DFT results

monoclinic ordered Ga0.5Al0.25In0.25Te0.25Se0.25S0.5 in No. 8; HSE06+D3(BJ) (remark: doubtful: it includes the strain energy of another functional's geometry); energy of mixing from Ga2AlInSe2S2 and Ga2AlInTe2S2 in the P3m1 structure: 2.315 meV/atom
monoclinic ordered Ga0.5Al0.25In0.25Te0.375Se0.125S0.5 in No. 8; HSE06+D3(BJ) (remark: doubtful: it includes the strain energy of another functional's geometry); energy of mixing from Ga2AlInSe2S2 and Ga2AlInTe2S2 in the P3m1 structure: 3.260 meV/atom